At the DFT-r2SCAN level, HgCdS2 (R3m) shows a formation energy per atom of -0.5 eV/atom.

At the DFT-r2SCAN level, ScAuGa (P-6m2) shows a cell length a of 4.400 Å, a lattice constant c of 3.282 Å, a ρ of 9.408 g/cc, a ⟨d_NN⟩ of 2.701 Å and a closest interatomic contact involving gold of 2.540 Å.